GaNbO₂ (P2₁, monoclinic), no spin by r²SCAN → atomic volume 13.7 Å^3/atom
Sc₃GeSe₂ (Immm, orthorhombic) by r²SCAN → net spin moment 0.00 μ_B/atom
La₆Gd₂O₁₁ (P6₃mc, hexagonal) by r²SCAN → largest local moment 6.93 μB, volume magnetization μ0M 0.00 T, energy of the lowest non-ferromagnetic order relative to the ferromagnetic state -40.4 meV per magnetic atom
(10-12)-oriented AuZn surface (P31m, trigonal) by r²SCAN (remark: perhaps lowered by a distortion) → E_surf 0.90 J m⁻²
Cs₁₂P₄O₃Se₅S₈ (P1, triclinic) by r²SCAN → density 3.73 g/cc, decomposition energy ΔEd (compound minus competing phases) 26 meV atom⁻¹, cohesive energy 3.45 eV atom⁻¹
ScInSb₂ (Pm, monoclinic) by r²SCAN+rVV10 → density 5.65 g/cc, decomposition energy ΔEd (compound minus competing phases) 52 meV atom⁻¹, cohesive energy 3.73 eV atom⁻¹, Fermi-level density of states 0.14 per eV per atom
La2FeRhTe6 (P-3m1) by r²SCAN+rVV10 → formation enthalpy -0.82 eV atom⁻¹
MgIrZn₂ (Fm-3m, cubic) by r²SCAN → net spin moment 0.00 μ_B/atom
FeTaO₄ (P2/c, monoclinic) by r²SCAN+U+rVV10 → atomic volume 12.3 Å^3/atom
NbNi₃P₃ (Pmmn, orthorhombic) by r²SCAN+rVV10 → atomic volume 13.3 Å^3/atom
TaFe₂AlC₂ (P6₃/mmc, hexagonal) by r²SCAN → formation enthalpy -0.09 eV atom⁻¹
ScAgC (I4mm, tetragonal) by r²SCAN → atomic volume 14.7 Å^3/atom
(111)-oriented NiPdGe surface (P4/nmm, tetragonal) by PET-MAD, on structures that it relaxed and DFT didn't (remark: on (111), with the saddle 0.46 eV below the gas) → dissociative adsorption barrier of gas-phase H₂ (MLIP, on MLIP-relaxed structures) 0.00 eV
(241)-oriented CuNiO₃ surface (Cmmm, orthorhombic) by r²SCAN → E_surf 1.61 J m⁻²
CoNi₆Pd (Fm-3m, cubic) by r²SCAN → B0 193 GPa
C₃S₂ (Cmce, orthorhombic) by derived from diffusion Monte Carlo on cohesion (with LDA's fixed nodes) and from the RPA on formation and cohesion (on r²SCAN's orbitals) → cohesive energy missed by the RPA 0.37 eV atom⁻¹